Simulation summary

ordered PtCoSi0.5Ge0.5 in P4mm by PBEsol+DMFT => largest paramagnetic-state d-shell local moment at long times 0.351 μB, highest instantaneous on-site magnetic moment of the d electrons 1.405 μB
SrRu4Sb12 in Im-3, Bi incorporated on the Sb sublattice (Bi(Sb)), substituted fraction x = 1/24 by r²SCAN => a-axis lattice constant 9.372 Å, ⟨dNN⟩ (dopant site, 4-fold coordination) 2.859 Å, change in average atomic volume 0.522 %
ScSbSe2Te in Cm, isolated sheet, 3-layer-thick film by r2SCAN+rVV10 (remark: doubtful) => workfunction 4.5 eV
Ba2Zr3O8(110) surface in C2/m, d_slab = 11.5 Å by HSE06 => computed energy band gap 5.0 eV
ScRh3Si7 in R-3c, Pb incorporated on the Si sublattice (Pb(Si)) (9-fold site), substituted fraction x = 1/28 by vdW-DF2 => electronic density of states near the Fermi level (within about 0.4 eV) 0.244 states/eV per atom
HfTi2SiO8 in Cmm2 by rMS-RPBEl => orientationally averaged effective hole mass (harmonic average) 2.153 m₀
BSiPN4 in R3, neutral N vacancy defect (Vac(N)) (3-fold site), periodic cell with 56 atoms by WC => computed electronic gap between occupied and empty levels 0.609 eV
Cd5Zn2S7 in Cm, neutral S vacancy defect (Vac(S)) (site 4 of 7), periodic cell with 28 atoms by PBE0 => computed largest gap near EF 2.873 eV, computed electronic gap between occupied and empty levels 2.873 eV
RuIr2NiAl4(110) surface in P4mm, d_slab = 4.2 Å by r2SCAN+rVV10 => workfunction 5.0 eV
Sr2MgAu4Si3 in P-4m2, Ni incorporated on the Si sublattice (Ni(Si)) (4-fold site), substituted fraction x = 1/12 by HSE06 => electronic density of states near the Fermi level (within about 0.4 eV) 0.356 states/eV per atom
Ga5AlN4P2 in P3, neutral N vacancy (next to 1 Al and 3 Ga), 36-atom cell by r²SCAN => total spin magnetic moment of the cell 1 μB, maximum spin magnetic moment on a single atom 0.092 μB
BiIn3Te6 in P2_1/m, isolated sheet, 1L by HSE06+D3(BJ) => computed energy band gap 0.5 eV